With r2SCAN, we obtain for the (0 0 1) facet of CuBa2O2I [#11] a valence band maximum below the vacuum level of 3.94 eV.
Calculations on SnGa2Te [#122] with HSE06+D3 yield a magnetization M of 0.00 μ_B/atom.
Calculations on the (102) surface of AgZnAl [Amm2] with learned potential, on a structure that it relaxed and DFT didn't yield a CO adsorption energy E_ads by machine-learned force field (MLFF-optimised geometry, not re-optimised with DFT) of -0.32 eV.
Calculations on SnAg4Se5 [#14] with r2SCAN+rVV10 yield a theoretical energy band gap of 0.19 eV.